Computed values

| Formula | Space group | Method | Compression modulus [GPa] |
|---|---|---|---|
| ZrNb2WO10 | P1, no. 1 | r²SCAN | 120 |
| MgGe | P4/mmm, no. 123 | GGA-PBEsol | 60 |
| BeGaAsTe | Pmn2_1, no. 31 | r²SCAN+rVV10 | 67 |
| Ni2Cr2Ge2O9 | P-3c1, no. 165 | r²SCAN+U | 216 |
| LiScO2 (lithium scandate) | Pnma, no. 62 | r²SCAN+rVV10 | 116 |
| Ga2Al4O9 | P-3c1, no. 165 | r²SCAN | 249 |
| NaAlO2 (sodium aluminate) | P2_1/c, no. 14 | GGA-PBEsol | 73 |
| Na2InAlGe4 | Cc, no. 9 | r²SCAN+rVV10 | 53 |